First-principles data

We ran DD-PBE0 on HSE06 geometries on the complex formed by As replacing Si and F replacing O in alpha-quartz SiO₂ (charge -1, spin 1/2, about C1 symmetry, nucleus: F with 1 Si at 1.58 Å, part of the defect, 2.83 Å from the atom with the most spin) (remark: this charge is never the stable one) and found that its isotropic ¹⁹F hyperfine coupling constant is 156 MHz, its anisotropic ¹⁹F hyperfine constant b (A∥ = a + 2b) is 13.7 MHz and its Voronoi spin population of the atom is 0.032 electrons.
When the complex formed by F replacing O and N replacing O in monoclinic HfO₂ [#14] (charge -1, spin 1/2, on the O site with 4 Hf at a mean 2.20 Å and the O site with 3 Hf at a mean 2.08 Å, about C1 symmetry, nucleus: F with 3 Hf at 2.17 to 2.29 Å, part of the defect, 2.17 Å from the atom with the most spin) is calculated with DD-PBE0 on HSE06 geometries, the isotropic ¹⁹F hyperfine coupling constant is 16.0 MHz, the anisotropic ¹⁹F hyperfine constant b (A∥ = a + 2b) is 6.28 MHz and the Voronoi spin population of the atom is 0.010 electrons.
When the complex formed by Pt on a lattice site and the F interstitial in Si (charge 0, spin 1/2, about Cs symmetry, nucleus: F with 2 Si at 1.72 to 1.85 Å, part of the defect, 3.04 Å from the atom with the most spin) is calculated with PBEsol on HSE06 geometries (remark: not a gapped ground state in this method; sensitive to the k-mesh; rough, as it's sensitive to the k-mesh; in a test radical the isotropic part was over 25% off the all-electron value), the isotropic ¹⁹F hyperfine coupling constant is 32.7 MHz and the anisotropic ¹⁹F hyperfine constant b (A∥ = a + 2b) is 0.40 MHz.
When F on O's site next to a vacancy of N in Si2N2O [Cmc21] (charge -1, spin 1/2, about C1 symmetry, nucleus: F with 1 Si at 1.68 Å, part of the defect, 1.68 Å from the atom with the most spin) is calculated with hybrid DFT (HSE06) (remark: in a test radical the isotropic part was over 25% off the all-electron value), the isotropic ¹⁹F hyperfine coupling constant is 98.2 MHz and the anisotropic ¹⁹F hyperfine constant b (A∥ = a + 2b) is 23.8 MHz.
When F on a lattice site in cubic C [#227] (charge +2, spin 1/2, about C3v symmetry, nucleus: F with 1 C at 1.46 Å, part of the defect, 1.95 Å from the atom with the most spin) is calculated with r2SCAN on HSE06 geometries (remark: in a test radical the isotropic part was over 25% off the all-electron value), the isotropic ¹⁹F hyperfine coupling constant is 3034 MHz and the anisotropic ¹⁹F hyperfine constant b (A∥ = a + 2b) is -2.89 MHz.
When the complex formed by F replacing C and N replacing C in 4H-SiC (4H polytype, charge -1, spin 1/2, on the hexagonal site of C and the quasi-cubic site of C, about C1 symmetry, nucleus: F with 2 Si at 1.63 to 2.01 Å, part of the defect, 2.01 Å from the atom with the most spin) is calculated with PBEsol on HSE06 geometries (remark: in a test radical the isotropic part was over 25% off the all-electron value), the isotropic ¹⁹F hyperfine coupling constant is 5.48 MHz and the anisotropic ¹⁹F hyperfine constant b (A∥ = a + 2b) is 32.0 MHz.
When the complex formed by the F interstitial and the H interstitial in GaN (charge +1, spin 1/2, about C1 symmetry, nucleus: F with 2 Ga at 1.88 to 1.91 Å and 1 N at 2.07 Å, part of the defect, 2.07 Å from the atom with the most spin) is calculated with DD-PBE0 on HSE06 geometries (remark: a lower, rearranged state exists), the isotropic ¹⁹F hyperfine coupling constant is 506 MHz, the anisotropic ¹⁹F hyperfine constant b (A∥ = a + 2b) is 182 MHz and the Voronoi spin population of the atom is 0.094 electrons.
We ran hybrid DFT (HSE06) on F on O's site next to interstitial F in bixbyite In2O3 [Ia-3] (charge +1, spin 1/2, about C1 symmetry, nucleus: F with 3 In at 2.16 to 2.31 Å, 1 O at 2.39 Å and 1 F at 2.41 Å, part of the defect, 2.39 Å from the atom with the most spin) (remark: in a test radical the isotropic part was over 25% off the all-electron value) and found that its isotropic ¹⁹F hyperfine coupling constant is 27.0 MHz and its anisotropic ¹⁹F hyperfine constant b (A∥ = a + 2b) is 66.9 MHz.
We ran hybrid DFT (HSE06) on the complex formed by F replacing O and the F interstitial in monoclinic InGaZnO₄ [#10] (Ga and Zn ordered in rows, charge +2, spin 1, on the O site with 2 Ga and 2 Zn at a mean 1.99 Å, about C1 symmetry, nucleus: F with 1 Ga at 1.89 Å and 2 Zn at 2.00 to 2.03 Å, part of the defect, 4.51 Å from the atom with the most spin) (remark: the defect's images may have set the spin's place; in a test radical the isotropic part was over 25% off the all-electron value) and found that its isotropic ¹⁹F hyperfine coupling constant is 13.1 MHz and its anisotropic ¹⁹F hyperfine constant b (A∥ = a + 2b) is 17.3 MHz.